First-principles data

1. bare Ru(0001) surface, reaction HfCp2Cl2 → Hf(C5H5)2Cl* + Cl* (HfCp2Cl2 = dichlorobis(cyclopentadienyl)hafnium) at a full inhibitor layer of (dimethylamino)trimethylsilane (bound by SiMe3(NMe2) → SiC5H14N* + ½ H2; 1.9 per nm²), 1.57 nm² surface unit cell, gas-phase pressure of 10 Pa: transition-state theory on rev-vdW-DF2//r²SCAN+rVV10 (remark: not checked against measurements; an unconfirmed saddle; the inhibitors move aside, over an unknown barrier; with estimated vibrations) log k (base 10, k in s⁻¹) for the surface reaction from the adsorbed state at 250 °C 5.4